DFT results

With HSE06+D3(BJ), we obtain for W substituting for Hf near the interface of amorphous HfO2 on single-layer WSe2 (d = 1.8 Å from interface 1 into a-HfO2, local coordination 5 × O) (remark: one site in one model; this method missed its lab check) a Fermi-contact term A_iso for W-183, atom of highest spin density, q = 0 of 19.4 MHz.